DFT results

Calculations on gaseous In(Me-amd) (name: (N,N'-dimethylacetamidinato)indium) with binary-encounter-Bethe (BEB) theory on Hartree-Fock orbitals with an ωB97M-V threshold (remark: not checked against measurements) yield a total electron-impact ionization cross section at 50 eV of 17.5 Å², a total electron-impact ionization cross section at 70 eV of 18.5 Å², a total electron-impact ionization cross section at 100 eV of 18.1 Å², a total electron-impact ionization cross section at 200 eV of 14.6 Å², a total electron-impact ionization cross section at 500 eV of 8.73 Å² and a total electron-impact ionization cross section at 1000 eV of 5.35 Å².
Calculations on gaseous Te(NH2)(NEtMe) (name: amido(ethylmethylamido)tellurium) with binary-encounter-Bethe (BEB) theory on Hartree-Fock orbitals with an ωB97M-V threshold (remark: not checked against measurements) yield a total electron-impact ionization cross section at 50 eV of 16.9 Å², a total electron-impact ionization cross section at 70 eV of 17.6 Å², a total electron-impact ionization cross section at 100 eV of 17.0 Å², a total electron-impact ionization cross section at 200 eV of 13.2 Å², a total electron-impact ionization cross section at 500 eV of 7.66 Å² and a total electron-impact ionization cross section at 1000 eV of 4.62 Å².
Calculations on gaseous MoCpMe(CO)3 (name: tricarbonyl(cyclopentadienyl)(methyl)molybdenum) with binary-encounter-Bethe (BEB) theory on Hartree-Fock orbitals with an ωB97M-V threshold (remark: not checked against measurements; Hartree-Fock's electronic state may differ from DFT's) yield a total electron-impact ionization cross section at 50 eV of 23.7 Å², a total electron-impact ionization cross section at 70 eV of 25.7 Å², a total electron-impact ionization cross section at 100 eV of 25.5 Å², a total electron-impact ionization cross section at 200 eV of 20.9 Å², a total electron-impact ionization cross section at 500 eV of 12.6 Å² and a total electron-impact ionization cross section at 1000 eV of 7.71 Å².
With binary-encounter-Bethe (BEB) theory on Hartree-Fock orbitals with an ωB97M-V threshold, we obtain for gaseous TiCpMe (name: (cyclopentadienyl)(methyl)titanium) (remark: not checked against measurements; Hartree-Fock's electronic state may differ from DFT's) a total electron-impact ionization cross section at 50 eV of 17.1 Å², a total electron-impact ionization cross section at 70 eV of 18.0 Å², a total electron-impact ionization cross section at 100 eV of 17.4 Å², a total electron-impact ionization cross section at 200 eV of 13.8 Å², a total electron-impact ionization cross section at 500 eV of 8.09 Å² and a total electron-impact ionization cross section at 1000 eV of 4.91 Å².
Calculations on gaseous Cu(OH)(Me-amd) (name: (N,N'-dimethylacetamidinato)(hydroxo)copper) with binary-encounter-Bethe (BEB) theory on Hartree-Fock orbitals with an ωB97M-V threshold (remark: not checked against measurements; Hartree-Fock's electronic state may differ from DFT's) yield a total electron-impact ionization cross section at 50 eV of 15.9 Å², a total electron-impact ionization cross section at 70 eV of 17.5 Å², a total electron-impact ionization cross section at 100 eV of 17.6 Å², a total electron-impact ionization cross section at 200 eV of 14.9 Å², a total electron-impact ionization cross section at 500 eV of 9.31 Å² and a total electron-impact ionization cross section at 1000 eV of 5.82 Å².
With binary-encounter-Bethe (BEB) theory on Hartree-Fock orbitals with an ωB97M-V threshold, we obtain for gaseous HfF(OH)2 (name: fluorodihydroxohafnium) (remark: not checked against measurements; Hartree-Fock's electronic state may differ from DFT's) a total electron-impact ionization cross section at 50 eV of 7.51 Å², a total electron-impact ionization cross section at 70 eV of 8.32 Å², a total electron-impact ionization cross section at 100 eV of 8.48 Å², a total electron-impact ionization cross section at 200 eV of 7.28 Å², a total electron-impact ionization cross section at 500 eV of 4.57 Å² and a total electron-impact ionization cross section at 1000 eV of 2.85 Å².
Calculations on gaseous Al(EtCp)Me (name: (ethylcyclopentadienyl)(methyl)aluminium) with binary-encounter-Bethe (BEB) theory on Hartree-Fock orbitals with an ωB97M-V threshold (remark: not checked against measurements) yield a total electron-impact ionization cross section at 50 eV of 21.6 Å², a total electron-impact ionization cross section at 70 eV of 22.4 Å², a total electron-impact ionization cross section at 100 eV of 21.5 Å², a total electron-impact ionization cross section at 200 eV of 16.6 Å², a total electron-impact ionization cross section at 500 eV of 9.60 Å² and a total electron-impact ionization cross section at 1000 eV of 5.78 Å².
With binary-encounter-Bethe (BEB) theory on Hartree-Fock orbitals with an ωB97M-V threshold, we obtain for gaseous Mo(NtBu)Br (name: bromo(tert-butylimido)molybdenum) (remark: not checked against measurements; Hartree-Fock's electronic state may differ from DFT's) a total electron-impact ionization cross section at 50 eV of 19.6 Å², a total electron-impact ionization cross section at 70 eV of 20.6 Å², a total electron-impact ionization cross section at 100 eV of 20.0 Å², a total electron-impact ionization cross section at 200 eV of 15.8 Å², a total electron-impact ionization cross section at 500 eV of 9.21 Å² and a total electron-impact ionization cross section at 1000 eV of 5.58 Å².
Calculations on gaseous MnI(CO)2 (name: dicarbonyliodomanganese) with binary-encounter-Bethe (BEB) theory on Hartree-Fock orbitals with an ωB97M-V threshold (remark: not checked against measurements; Hartree-Fock's electronic state may differ from DFT's) yield a total electron-impact ionization cross section at 50 eV of 12.5 Å², a total electron-impact ionization cross section at 70 eV of 13.1 Å², a total electron-impact ionization cross section at 100 eV of 12.8 Å², a total electron-impact ionization cross section at 200 eV of 10.4 Å², a total electron-impact ionization cross section at 500 eV of 6.31 Å² and a total electron-impact ionization cross section at 1000 eV of 3.90 Å².
With binary-encounter-Bethe (BEB) theory on Hartree-Fock orbitals with an ωB97M-V threshold, we obtain for gaseous Fe(dmbd) (name: (2,3-dimethylbutadiene)iron) (remark: not checked against measurements; its ionization threshold is unsure; Hartree-Fock's electronic state may differ from DFT's) a total electron-impact ionization cross section at 50 eV of 17.2 Å², a total electron-impact ionization cross section at 70 eV of 18.1 Å², a total electron-impact ionization cross section at 100 eV of 17.6 Å², a total electron-impact ionization cross section at 200 eV of 14.2 Å², a total electron-impact ionization cross section at 500 eV of 8.50 Å² and a total electron-impact ionization cross section at 1000 eV of 5.22 Å².
Calculations on gaseous InMe(NHMe) (name: methyl(methylamido)indium) with binary-encounter-Bethe (BEB) theory on Hartree-Fock orbitals with an ωB97M-V threshold (remark: not checked against measurements) yield a total electron-impact ionization cross section at 50 eV of 12.0 Å², a total electron-impact ionization cross section at 70 eV of 12.7 Å², a total electron-impact ionization cross section at 100 eV of 12.3 Å², a total electron-impact ionization cross section at 200 eV of 9.92 Å², a total electron-impact ionization cross section at 500 eV of 5.96 Å² and a total electron-impact ionization cross section at 1000 eV of 3.66 Å².
With binary-encounter-Bethe (BEB) theory on Hartree-Fock orbitals with an ωB97M-V threshold, we obtain for gaseous Mo(MeCp)(CO)2(NO) (name: dicarbonyl(methylcyclopentadienyl)(nitrosyl)molybdenum) (remark: not checked against measurements; its ionization threshold is unsure; Hartree-Fock's electronic state may differ from DFT's) a total electron-impact ionization cross section at 50 eV of 23.6 Å², a total electron-impact ionization cross section at 70 eV of 25.5 Å², a total electron-impact ionization cross section at 100 eV of 25.4 Å², a total electron-impact ionization cross section at 200 eV of 20.9 Å², a total electron-impact ionization cross section at 500 eV of 12.6 Å² and a total electron-impact ionization cross section at 1000 eV of 7.73 Å².
With binary-encounter-Bethe (BEB) theory on Hartree-Fock orbitals with an ωB97M-V threshold, we obtain for gaseous Ru(CO)4(CNMe) (name: tetracarbonyl(methyl isocyanide)ruthenium) (remark: not checked against measurements; Hartree-Fock's electronic state may differ from DFT's) a total electron-impact ionization cross section at 50 eV of 19.0 Å², a total electron-impact ionization cross section at 70 eV of 21.0 Å², a total electron-impact ionization cross section at 100 eV of 21.3 Å², a total electron-impact ionization cross section at 200 eV of 18.0 Å², a total electron-impact ionization cross section at 500 eV of 11.1 Å² and a total electron-impact ionization cross section at 1000 eV of 6.87 Å².
With binary-encounter-Bethe (BEB) theory on Hartree-Fock orbitals with an ωB97M-V threshold, we obtain for gaseous CuCp(SMe2) (name: (cyclopentadienyl)(dimethyl sulfide)copper) (remark: not checked against measurements; its ionization threshold is unsure; Hartree-Fock's electronic state may differ from DFT's) a total electron-impact ionization cross section at 50 eV of 20.5 Å², a total electron-impact ionization cross section at 70 eV of 22.2 Å², a total electron-impact ionization cross section at 100 eV of 22.1 Å², a total electron-impact ionization cross section at 200 eV of 18.4 Å², a total electron-impact ionization cross section at 500 eV of 11.4 Å² and a total electron-impact ionization cross section at 1000 eV of 7.09 Å².
With binary-encounter-Bethe (BEB) theory on Hartree-Fock orbitals with an ωB97M-V threshold, we obtain for gaseous SiCpMe2 (name: (cyclopentadienyl)dimethylsilicon) (remark: not checked against measurements) a total electron-impact ionization cross section at 50 eV of 19.5 Å², a total electron-impact ionization cross section at 70 eV of 20.3 Å², a total electron-impact ionization cross section at 100 eV of 19.5 Å², a total electron-impact ionization cross section at 200 eV of 15.2 Å², a total electron-impact ionization cross section at 500 eV of 8.77 Å² and a total electron-impact ionization cross section at 1000 eV of 5.28 Å².
Calculations on gaseous Mo(iPrCp)2 (name: bis(isopropylcyclopentadienyl)molybdenum) with binary-encounter-Bethe (BEB) theory on Hartree-Fock orbitals with an ωB97M-V threshold (remark: not checked against measurements; Hartree-Fock's electronic state may differ from DFT's) yield a total electron-impact ionization cross section at 50 eV of 40.5 Å², a total electron-impact ionization cross section at 70 eV of 42.8 Å², a total electron-impact ionization cross section at 100 eV of 41.5 Å², a total electron-impact ionization cross section at 200 eV of 32.8 Å², a total electron-impact ionization cross section at 500 eV of 19.2 Å² and a total electron-impact ionization cross section at 1000 eV of 11.6 Å².
With binary-encounter-Bethe (BEB) theory on Hartree-Fock orbitals with an ωB97M-V threshold, we obtain for gaseous ZrS (name: zirconium monosulfide) (remark: not checked against measurements; its ionization threshold is unsure; Hartree-Fock's electronic state may differ from DFT's; a ground state's spin is unsure; spin-contaminated) a total electron-impact ionization cross section at 50 eV of 11.3 Å², a total electron-impact ionization cross section at 70 eV of 10.9 Å², a total electron-impact ionization cross section at 100 eV of 9.88 Å², a total electron-impact ionization cross section at 200 eV of 7.17 Å², a total electron-impact ionization cross section at 500 eV of 3.96 Å² and a total electron-impact ionization cross section at 1000 eV of 2.34 Å².
With binary-encounter-Bethe (BEB) theory on Hartree-Fock orbitals with an ωB97M-V threshold, we obtain for gaseous W(CO)5(PH3) (name: pentacarbonyl(phosphine)tungsten) (remark: not checked against measurements; its ionization threshold is unsure; Hartree-Fock's electronic state may differ from DFT's) a total electron-impact ionization cross section at 50 eV of 20.6 Å², a total electron-impact ionization cross section at 70 eV of 22.4 Å², a total electron-impact ionization cross section at 100 eV of 22.4 Å², a total electron-impact ionization cross section at 200 eV of 18.5 Å², a total electron-impact ionization cross section at 500 eV of 11.3 Å² and a total electron-impact ionization cross section at 1000 eV of 6.93 Å².
With binary-encounter-Bethe (BEB) theory on Hartree-Fock orbitals with an ωB97M-V threshold, we obtain for gaseous Si(NMe2)3(OEt) (name: tris(dimethylamino)(ethoxy)silane) (remark: not checked against measurements) a total electron-impact ionization cross section at 50 eV of 29.8 Å², a total electron-impact ionization cross section at 70 eV of 32.1 Å², a total electron-impact ionization cross section at 100 eV of 31.6 Å², a total electron-impact ionization cross section at 200 eV of 25.4 Å², a total electron-impact ionization cross section at 500 eV of 15.0 Å² and a total electron-impact ionization cross section at 1000 eV of 9.12 Å².
Calculations on gaseous NbS (name: niobium monosulfide) with binary-encounter-Bethe (BEB) theory on Hartree-Fock orbitals with an ωB97M-V threshold (remark: not checked against measurements; Hartree-Fock's electronic state may differ from DFT's) yield a total electron-impact ionization cross section at 50 eV of 10.5 Å², a total electron-impact ionization cross section at 70 eV of 10.3 Å², a total electron-impact ionization cross section at 100 eV of 9.52 Å², a total electron-impact ionization cross section at 200 eV of 7.07 Å², a total electron-impact ionization cross section at 500 eV of 3.96 Å² and a total electron-impact ionization cross section at 1000 eV of 2.36 Å².
With binary-encounter-Bethe (BEB) theory on Hartree-Fock orbitals with an ωB97M-V threshold, we obtain for gaseous Zr(OH) (name: hydroxozirconium) (remark: not checked against measurements; Hartree-Fock's electronic state may differ from DFT's) a total electron-impact ionization cross section at 50 eV of 7.90 Å², a total electron-impact ionization cross section at 70 eV of 7.77 Å², a total electron-impact ionization cross section at 100 eV of 7.24 Å², a total electron-impact ionization cross section at 200 eV of 5.54 Å², a total electron-impact ionization cross section at 500 eV of 3.21 Å² and a total electron-impact ionization cross section at 1000 eV of 1.94 Å².
With binary-encounter-Bethe (BEB) theory on Hartree-Fock orbitals with an ωB97M-V threshold, we obtain for gaseous MoMe (name: methylmolybdenum) (remark: not checked against measurements; Hartree-Fock's electronic state may differ from DFT's) a total electron-impact ionization cross section at 50 eV of 9.27 Å², a total electron-impact ionization cross section at 70 eV of 9.41 Å², a total electron-impact ionization cross section at 100 eV of 8.93 Å², a total electron-impact ionization cross section at 200 eV of 6.91 Å², a total electron-impact ionization cross section at 500 eV of 4.00 Å² and a total electron-impact ionization cross section at 1000 eV of 2.41 Å².
Calculations on gaseous SnMe3 (name: trimethyltin) with binary-encounter-Bethe (BEB) theory on Hartree-Fock orbitals with an ωB97M-V threshold (remark: not checked against measurements) yield a total electron-impact ionization cross section at 50 eV of 13.1 Å², a total electron-impact ionization cross section at 70 eV of 13.4 Å², a total electron-impact ionization cross section at 100 eV of 12.7 Å², a total electron-impact ionization cross section at 200 eV of 9.63 Å², a total electron-impact ionization cross section at 500 eV of 5.46 Å² and a total electron-impact ionization cross section at 1000 eV of 3.26 Å².
Calculations on gaseous ZrCp(OH)2 (name: (cyclopentadienyl)dihydroxozirconium) with binary-encounter-Bethe (BEB) theory on Hartree-Fock orbitals with an ωB97M-V threshold (remark: not checked against measurements; Hartree-Fock's electronic state may differ from DFT's) yield a total electron-impact ionization cross section at 50 eV of 17.7 Å², a total electron-impact ionization cross section at 70 eV of 18.9 Å², a total electron-impact ionization cross section at 100 eV of 18.5 Å², a total electron-impact ionization cross section at 200 eV of 14.9 Å², a total electron-impact ionization cross section at 500 eV of 8.91 Å² and a total electron-impact ionization cross section at 1000 eV of 5.44 Å².